Simulation summary

Formula & Functional & Remark & Result \\
\hline
reaction Mo((CH3)3CN)2(N(CH3)2)* → Mo((CH3)3CN)(N(CH3)2)* + (CH3)3CN* on Mo(110) & harmonic transition-state theory on RPBE//rev-vdW-DF2 & the saddle has no imaginary mode on a rigid slab & log10 k_f(200 °C) in s⁻¹ 8.3; log10 k_f(300 °C) in s⁻¹ 9.1; log10 k_f(400 °C) in s⁻¹ 9.7; base-10 logarithm of the per-site reverse rate constant in s⁻¹ at 300 °C and unit coverages -3.8 \\
the reaction CH3CNC* + O* → CH2CNC* + OH* on Ru(0001) & harmonic transition-state theory on optB88-vdW//rev-vdW-DF2 & the same calculation in rev-vdW-DF2 missed its lab check on barriers & log10 of the forward rate constant in s⁻¹ at 200 °C, per site at unit coverages -1.7; log10 of the forward rate constant in s⁻¹ at 300 °C, per site at unit coverages 0.8; log10 of the forward rate constant in s⁻¹ at 400 °C, per site at unit coverages 2.5; base-10 logarithm of the per-site reverse rate constant in s⁻¹ at 300 °C and unit coverages 5.3 \\